Computed values

Formula & Space group & System & Functional & Remark & Magnetic moment [μB/atom] \\
\hline
CuZr & Pm-3m & - & DFT-r2SCAN & doubtful & 0.38 \\
hexagonal cobalt iridium nickel arsenide (Co2IrNiAs2) & P-62m, No. 189 & +2% biaxial strain in the (0001) plane & DFT-PBE & - & 0.17 \\